First-principles data

* alpha-Al2O3 (R-3c): HSE theoretical band-gap energy 8.10 eV; vs experimental value: band gap 8.8 eV (α (sapphire))
* CaAg2Se2 (P-3m1): HSE theoretical band-gap energy 1.52 eV